crystal; symmetry; case; theory; length of the most stretched Zn–Se bond at 12.5% tensile strain [Å]; length of the most stretched Zn–Se bond at 15% tensile strain [Å]; length of the most stretched Zn–Se bond at 17.5% tensile strain [Å]; length of the most stretched Zn–Se bond at 20% tensile strain [Å]; length of the most stretched Zn–Se bond at 22.5% tensile strain [Å]; length of the most stretched Zn–Se bond at 25% tensile strain [Å]
ZnSe; F-43m; in tension along [110], other stresses relaxed; r²SCAN; 2.560; 2.587; 2.615; 2.644; 2.673; 2.704